DFT results

compound & theory & E$_{form}$ [eV/atom] & experimental value \\
\hline
chalcopyrite ZnGeAs$_{2}$ & DFT (r2SCAN) & -0.23 & formation enthalpy = -73.2 kJ/mol \\